Calculated properties

Ag on Si's site in beta-Si3N4 [P63/m] (charge -2, spin 1/2, about Cs symmetry) was studied in DD-PBE0 on HSE06 geometries, where its total spin population on the Ag atoms equals 0.42 electrons, its total spin population on the N atoms equals 0.54 electrons and its total spin population on the Si atoms equals 0.03 electrons. Within PW6B95-D3(BJ)//ωB97X-D3(BJ), the gas-phase oxidative addition TaHCp2 + N2H4 → TaH(NH2)2Cp2 (remark: the same calculation in ωB97M-V missed its lab check on activation energies; strong spin-orbit coupling is left out) is found to have an enthalpy of the transition state at 298 K relative to the separated reactants for step 1 of 2 on the triplet pathway of 91.0 kJ/mol. Within DD-PBE0 on HSE06 geometries, N_O–Al_Hf in ferroelectric orthorhombic hafnium dioxide (charge +3, spin 1/2, on the O site with 3 Hf at a mean 2.10 Å, about C1 symmetry, nucleus: N with 2 O at 1.32 to 1.35 Å and 1 Al at 1.95 Å, part of the defect and with the most spin) (remark: the electron may be partly the host's own) is found to have a ¹⁴N isotropic hyperfine coupling constant of 41.3 MHz, a ¹⁴N anisotropic hyperfine constant b (A∥ = a + 2b) of 35.0 MHz, a ¹⁴N nuclear quadrupole coupling constant of 4.81 MHz and a Voronoi spin population of the atom of 0.575 electrons. Within r²SCAN, an O atom (bonded to 1 Ga and 2 Zn; 2.97 Å from the defect) at an O vacancy (charge 0; the missing O was bonded to 1 Ga and 3 Zn; nearest metals Zn at 1.6 Å, Zn at 1.6 Å, Zn at 1.9 Å, Ga at 2.2 Å and Ga at 3.2 Å) in amorphous Ga-Zn oxide (Ga:Zn = 1:1) (remark: not checked against measurements; a learned potential made the glass; with the core hole its sign may differ) is found to have an O 1s XPS binding energy shift (initial-state approximation) referenced to the mean of all O sites in the defect-free film of -0.30 eV and a ΔEB(O 1s, initial state) with respect to the same site in the defect-free cell of -0.09 eV. Within rev-vdW-DF2 on r2SCAN+rVV10 geometries, the reaction Ga-O + H2 → Ga-H + H-O of one molecule with one Ga-O bond in Ga2O3 with an amorphous structure (attack at the Ga of one GaO5 unit, 1.84 Å bond taken as typical, leaving O shared by 3 Ga at 99° and 129° to this bond) (remark: barely checked against measurements; a learned potential made the glass; other bonds change too; probably about 0.2 eV too low, to judge by coupled cluster on molecules; the search is unsure in glasses with a metal; reducing the cations instead may be far more favourable; the attacked bond doesn't fully break) is found to have a barrier height ΔE‡ relative to the infinitely separated molecule and glass of 2.22 eV and a reaction barrier measured from the molecule's most stable state beside the bond of 2.09 eV. A Ga atom (bonded to 4 O; 3.32 Å from the defect) at interstitial H (charge +1; as a hydroxyl; nearest metals Ga at 2.5 Å, Zn at 2.6 Å, Zn at 2.8 Å, In at 2.9 Å and In at 2.9 Å) in amorphous mixed oxide of indium, gallium and zinc in the atomic proportions 2:3:1 was studied in r²SCAN (remark: such values missed their lab check; a learned potential made the glass), where its ⁷¹Ga quadrupolar coupling constant C_Q equals -1.4 MHz and its quadrupole asymmetry parameter η equals 0.84. Within r2SCAN on r2SCAN+rVV10 geometries, the reaction Si-O + H2 → Si-H + H-O of one molecule with one Si-O bond in La2Si2O7 with an amorphous structure (local environment of one typical 1.61 Å bond: 4 O around the attacked Si, 1 Si and 2 La around the leaving O, whose remaining bonds make 100° and 143° with that bond) (remark: barely checked against measurements; a learned potential made the glass; probably about 0.2 eV too low, to judge by coupled cluster on molecules; the search is unsure in glasses with a metal; the attacked bond doesn't fully break) is found to have a barrier height ΔE‡ relative to the infinitely separated molecule and glass of 2.56 eV. Within rev-vdW-DF2, an ordered monolayer of the carboxylic acid C11H5F17O2 (R-COOH → RCOO* + ½ H2, R = 1H,1H,2H,2H-perfluorodecyl) on adsorbate-free Co(0001) surface (molecular coverage 3.81 nm⁻², 2 per periodic cell) (remark: this kind of calculation missed its lab check) is found to have a d_SAM (top uncoated-surface atom to top adsorbate atom, excl. H) of 15.5 Å.